First-principles data

| crystal | symmetry | functional | DOS near E_F (about ±0.2 eV) [states/eV per atom] |
|---|---|---|---|
| SnSb | P4/mmm | PBEsol | 0.541 |